{"formula": "hydroxylated α-cristobalite SiO₂(101) (single silanols, 4.9 OH/nm²)", "case": "band of the Si-O stretch of OH bonded to Si (3 modes per cell) at the reacting site after the step O-HfCl3* + N2H4 → O-HfCl2(NHNH2)* + HCl (earlier: HfCl4 binds at O-H and loses Cl as HCl), 1.6 nm² cell", "xc": "PBEsol", "remark": "such values missed their lab check in r2SCAN+rVV10; another conformer than in r2SCAN+rVV10; the product may have lower forms", "mean harmonic wavenumber weighted by IR intensity [cm^-1]": 949}